DFT results

With PBEsol on HSE06 geometries, we obtain for a defect pair of a C-for-O substitution and a Ga-for-Zr substitution in baddeleyite (ZrO2) (charge 0, spin 1/2, on the O site with 3 Zr at a mean 2.09 Å, about C1 symmetry, nucleus: Zr with 7 O at 2.04 to 2.35 Å, 3.32 Å from the atom with the most spin) (remark: this charge is never the stable one; the isotropic part lacks core polarization) a b(⁹¹Zr) (axial hf coupling, A∥ = a + 2b) of -1.81 MHz.